First-principles data

| compound | space group | system | theory | remark | lowest resonant phonon-scattering frequency, sharp or broad, from the scattering phase shifts [THz] |
|---|---|---|---|---|---|
| C | Fd-3m, #227 | Mg_C center, neutral defect with 2 unpaired electrons | PBEsol (partly with r2SCAN force constants) + T-matrix | not checked against measurements; leaves out scattering by the defect's spin or reorientation; rough, as its spin state depends on the k-points; sensitive to a small gap between the defect's levels | 4.9 |
| wurtzite AlN | P63mc | Mo on Al's site, charge +1, 2 unpaired electrons | r2SCAN + T-matrix | not checked against measurements; the defect's scattering is probably a little low; a charged defect's resonance can depend on the cell's size; leaves out scattering by the defect's spin or reorientation | 3.1 |